When Y3Sc2Al3O12 (Ia-3d) is measured, the band gap is 6.0 eV (garnet, 298 K).
Task: estimate the DD-r²SCANH with spin-orbit coupling result for Y3Sc2Al3O12 [Ia-3d] (on the r2SCAN structure).
Answer: calculated Eg^dir 7.44 eV